Simulation summary

According to r2SCAN, VAu in R-3m, No. 166 has a transverse speed of sound in a polycrystal of 1.839 km/s and an elastic Debye temperature of 248.6 K.
At the PBEsol level, InGa5P3As3 in Pmm2, No. 25 shows a transverse speed of sound in a polycrystal of 3.005 km/s and an elastic Debye temperature of 353.3 K.
At the r2SCAN level, Ag3Mn3VSe8 in R-3m, No. 166 shows a transverse speed of sound in a polycrystal of 1.641 km/s and an elastic Debye temperature of 200.1 K.
According to PBEsol, YScGe2O7 in C2 has a transverse speed of sound in a polycrystal of 3.012 km/s and an elastic Debye temperature of 428.7 K.
According to PBEsol, CrB-type yttrium monosilicide in Cmcm, No. 63 has a transverse speed of sound in a polycrystal of 3.848 km/s and an elastic Debye temperature of 458.6 K.
At the EAM (force field) level, ZrPt6Ag in Amm2, No. 38 shows a transverse speed of sound in a polycrystal of 1.316 km/s and an elastic Debye temperature of 176.1 K.
According to PET-OMAD-S (machine-learned potential), Sr2HgSn in Pm-3m, No. 221 has a transverse speed of sound in a polycrystal of 1.731 km/s and an elastic Debye temperature of 181.9 K.
At the PET-OMat-S (machine-learned potential) level, ordered Mg0.5Cd0.5S0.75Se0.25 in C2, No. 5 shows a transverse speed of sound in a polycrystal of 2.192 km/s and an elastic Debye temperature of 249.2 K.
According to PBEsol, Mn2Pd4InAs in R-3m, No. 166 has a transverse speed of sound in a polycrystal of 1.698 km/s and an elastic Debye temperature of 231.3 K.
At the r²SCAN+D3(BJ) level, ordered TiTaTe0.25Se0.75 in I4mm, No. 107 shows a transverse speed of sound in a polycrystal of 2.262 km/s and an elastic Debye temperature of 279.4 K.
At the PBEsol level, MnRu3Ga4 in P4/mmm, No. 123 shows a transverse speed of sound in a polycrystal of 2.925 km/s and an elastic Debye temperature of 411.3 K.
At the PET-OMat-S (machine-learned potential) level, Y3GaSe2 in C2/c, No. 15 shows a transverse speed of sound in a polycrystal of 2.558 km/s and an elastic Debye temperature of 290.3 K.
According to r2SCAN, OsPt4Ni3 in I4/mmm, No. 139 has a transverse speed of sound in a polycrystal of 2.246 km/s and an elastic Debye temperature of 315.4 K.
According to r2SCAN, Ti2Ru in P-3m1, No. 164 has a transverse speed of sound in a polycrystal of 3.242 km/s and an elastic Debye temperature of 435.8 K.
At the MACE-MPA-0 (machine-learned potential) level, Be2Ge2PSbAs2 in P1 (P1 order with 58% unlike pairs) shows a transverse speed of sound in a polycrystal of 2.784 km/s and an elastic Debye temperature of 335.9 K.
According to PBEsol, YAgAl in P-6m2, No. 187 has a transverse speed of sound in a polycrystal of 2.735 km/s and an elastic Debye temperature of 328.9 K.
At the PBEsol level, ordered MgTe0.2Se0.8 in Immm, No. 71 shows a transverse speed of sound in a polycrystal of 3.057 km/s and an elastic Debye temperature of 363.3 K.
According to r2SCAN, Sc4CoCu3 in P4/mmm, No. 123 has a transverse speed of sound in a polycrystal of 2.988 km/s and an elastic Debye temperature of 388.6 K.
According to PET-OMAD-S (machine-learned potential), ordered LaAs0.5Sb0.5 in Imma, No. 74 has a transverse speed of sound in a polycrystal of 1.454 km/s and an elastic Debye temperature of 155.2 K.
According to LDA, Na2SnBr4 in Cmmm, No. 65 has a transverse speed of sound in a polycrystal of 1.523 km/s and an elastic Debye temperature of 166.3 K.
According to PBEsol, KHgSe in C2/m, No. 12 has a transverse speed of sound in a polycrystal of 1.251 km/s and an elastic Debye temperature of 134.4 K.
According to HSE06, FeGa2Al6 in P-62m, No. 189 has a transverse speed of sound in a polycrystal of 2.928 km/s and an elastic Debye temperature of 389.5 K.
According to PBEsol, Fe2Ni9Si in P4/mmm has a transverse speed of sound in a polycrystal of 3.471 km/s and an elastic Debye temperature of 526.4 K.
At the PBEsol level, ordered Cs0.5K0.5GeP in P3m1, No. 156 shows a transverse speed of sound in a polycrystal of 2.475 km/s and an elastic Debye temperature of 274.4 K.
At the EAM (force field) level, TiPt9Cu2 in I4/mmm, No. 139 (ordered, space group I4/mmm, 67% unlike pairs) shows a transverse speed of sound in a polycrystal of 1.952 km/s and an elastic Debye temperature of 269.3 K.
According to LDA, MnFe2MgN in P4/mmm, No. 123 (remark: doubtful) has a transverse speed of sound in a polycrystal of 4.495 km/s and an elastic Debye temperature of 685.4 K.
At the MACE-MPA-0 (machine-learned potential) level, Ti3RuCoCu in I4/mmm, No. 139 (ordered, space group I4/mmm, 100% unlike pairs) shows a transverse speed of sound in a polycrystal of 2.511 km/s and an elastic Debye temperature of 347.4 K.
At the PBEsol level, BAl2P2As in P3m1, No. 156 shows a transverse speed of sound in a polycrystal of 4.201 km/s and an elastic Debye temperature of 528.6 K.
According to r2SCAN, HfNi7 in P-6m2, No. 187 has a transverse speed of sound in a polycrystal of 2.439 km/s and an elastic Debye temperature of 361.0 K.
At the PET-OMat-S (machine-learned potential) level, Sr2LuInTe4 in Imma (C2/m order with 62% unlike pairs) shows a transverse speed of sound in a polycrystal of 1.742 km/s and an elastic Debye temperature of 176.9 K.
According to PBEsol, VMn in Imma, No. 74 has a transverse speed of sound in a polycrystal of 3.943 km/s and an elastic Debye temperature of 581.6 K.
At the PBEsol level, Ir3Co4 in R3m, No. 160 shows a transverse speed of sound in a polycrystal of 3.224 km/s and an elastic Debye temperature of 462.5 K.